Calculated properties

| Compound | Symmetry | System | Functional | Remark | Result |
|---|---|---|---|---|---|
| amorphous phase of In-Ga-Zn-O with 2:3:1 cation stoichiometry | - | O atom (neighbours Ga at 1.82 Å (which has 4 O), Zn at 1.94 Å (4 O), In at 2.08 Å (5 O)), non-defective cell, melt-quench realization 8, spectrum broadened by 1 eV, photon energies calibrated using the experimental ZnO peak | r2SCAN with a full core hole | not checked against measurements; a learned potential made the glass | cross section at the 1st of 5 maxima in the O K-edge NEXAFS spectrum 0.89 Mb; O K-edge XAS peak cross-section (peak 2 of 5) 0.88 Mb; oxygen K-edge X-ray absorption cross section at peak 3 of 5 0.63 Mb; oxygen K-edge X-ray absorption cross section at peak 4 of 5 0.50 Mb; oxygen K-edge X-ray absorption cross section at peak 5 of 5 0.44 Mb |
| monoclinic zirconium dioxide | P21/c, no. 14 | F_i-Sr_Zr, charge -3, atom: O with 3 Zr at 1.99 to 2.82 Å, 1 O at 2.41 Å, 1 Sr at 2.43 Å and 1 F at 2.44 Å, 2.4 Å from the defect | r2SCAN ΔSCF | such values missed their lab check | ΔEB(O 1s) relative to the same site in the perfect lattice -1.26 eV; O 1s core-level shift with respect to the site-averaged pristine bulk value -1.49 eV; initial-state term of ΔEB(O 1s) (defective minus perfect crystal, same site) -1.22 eV; final-state contribution to the O 1s core-level shift relative to the same site in the perfect crystal -0.04 eV |
| HCO on Ru(0001) with 1.3 cod nm⁻² preadsorbed | - | 1.59 nm² cell, cod: 1,5-cyclooctadiene | RPBE//rev-vdW-DF2 | the same calculation in rev-vdW-DF2 missed its lab check on clean surfaces | formation energy referenced to gas-phase CH4, H2O and H2 1.93 eV |
| amorphous InGaO_x (In/Ga = 1/2) | - | O atom (neighbours Ga at 1.85 Å (which has 5 O), Ga at 1.98 Å (5 O), In at 2.23 Å (6 O)), non-defective cell, melt-quench realization 7, spectrum broadened by 1 eV, photon energies calibrated using the experimental ZnO peak | r2SCAN with a full core hole | such values missed their lab check; a learned potential made the glass | oxygen K-edge photoabsorption onset (defined by σ reaching 0.25 Mb) 531.74 eV; centroid energy of the O K-edge absorption spectrum between 528 and 548 eV 538.80 eV; O K-edge XANES peak energy (peak 1 of 5) 533.5 eV; O K-edge absorption peak energy (2nd of 5 peaks) 535.1 eV; O K-edge XANES peak position (peak 3 of 5) 539.0 eV; O K-edge XAS peak position (4th of 5 peaks) 542.7 eV |